Simulation summary

Compound & Symmetry & Method & Result \\
\hline
cubic ScCu$_{2}$Al & Fm$\bar{3}$m, cubic & r²SCAN & rigidity modulus 57 GPa; Young's modulus (Y) 148 GPa \\
cubic Li$_{2}$Te(111)/rhombohedral Al$_{2}$O$_{3}$(0001) interface & - & r2SCAN+rVV10 with HSE06 band edges & valence-band edge of the film above that of the substrate 2.36 eV; conduction-band edge of the film above that of the substrate -2.91 eV \\